r²SCAN on HSE06 geometries run on wurtzite GaN (P63mc), As on N's site next to interstitial F, charge 0, spin 1/2, about Cs symmetry, nucleus: Ga with 4 N at 1.97 to 2.01 Å and 1 F at 2.04 Å, 3.79 Å from the atom with the most spin, mean of 2 alike (remark: this charge is never the stable one) finished: ⁶⁹Ga quadrupolar coupling constant CQ = -5.59 MHz, net spin within the atom's Voronoi cell = -0.001 electrons